First-principles data

When a surface Ru atom (bonded to 6 Al and 4 Ru, and to 2 C and Ru of the adsorbate; 0.3 Å above the adsorbate-free surface's top heavy atom; one of 2 alike) beside intact adsorbed (2,4-dimethylpentadienyl)(ethylcyclopentadienyl)ruthenium on bare RuAl(110) (coverage 1.00 per nm²) is calculated with r²SCAN ΔSCF on r²SCAN+rVV10 geometries (remark: its lab check passed, but had no case like this; partly dissociated, with a bond stretched by over 18%), the Ru 3d5/2 relative binding energy (substrate line set to zero) is 0.55 eV, the Ru 3d5/2 CLS in the initial-state approximation, relative to the substrate peak is 0.60 eV and the final-state relaxation term in BE(Ru 3d5/2) − BE(substrate Ru 3d5/2) is -0.05 eV.